Computed values

We ran r²SCAN+rVV10 on Tl6PbCl8 [R-3] and found that its 3p-projected electron count per Cl site in the occupied bands is 5.4 and its occupied Cl 3p band center relative to the valence band maximum is -1.81 eV. We ran r²SCAN+rVV10 on K4ScPa3Te8 [R-3m] and found that its magnitude of ms(Sc) with SOC is 0.18 μ_B and its magnitude of ms(Pa) with SOC is 1.34 μ_B. When Ag3RbCs4F12 [I4/mmm] is calculated with r²SCAN, the ΔHf is -2.20 eV atom⁻¹. We ran r²SCAN+rVV10 on 1T-cobalt ditelluride and found that its avg. Bader charge (Co) is 0.09 e and its avg. Bader charge (Te) is -0.04 e. We ran r²SCAN+U on Mo2Si4O23P4 [P-1] and found that its valence-band separation Ev1 − Ev2 within the VBM spin channel is 0.00 eV. We ran r²SCAN on CuNa4KO2S [P4/mmm] and found that its ΔHf is -1.24 eV atom⁻¹. When ordered Hg0.5Zn0.5S [Pmn21] is calculated with r²SCAN, the average atomic basin volume of mercury from Bader analysis is 24.4 Å³, the average atomic basin volume of zinc from Bader analysis is 13.4 Å³ and the average atomic basin volume of sulfur from Bader analysis is 26.1 Å³. When Rh2HfMg [P4/mmm] is calculated with r²SCAN, the modulus of the hafnium nuclear quadrupole coupling e²Qq/h is 261 MHz, the highest ν_NQR(Hf) is 55.9 MHz, the principal EFG component Vzz at the Rh site is -6.47 ×10²¹ V/m² and the Rh-site field-gradient asymmetry parameter is 0.19. We ran r²SCAN on CrCu2BaS4 [I222] and found that its avg. Bader charge (Ba) is 1.53 e, its avg. Bader charge (Cu) is 0.44 e, its avg. Bader charge (Cr) is 1.38 e and its avg. Bader charge (S) is -0.95 e. We ran r²SCAN on Ru2FeAl [P4/mmm] and found that its average volume per atom is 13.0 A^3/atom. When AlKGeO4 [P63] is calculated with r²SCAN, the effective mass of electrons is 0.48 m₀. When Rh5Mg2B4 [Fmmm] is calculated with r²SCAN, the Rh-4d N(EF) per eV per Rh atom is 0.40 and the B-2p N(EF) per eV per B atom is 0.39.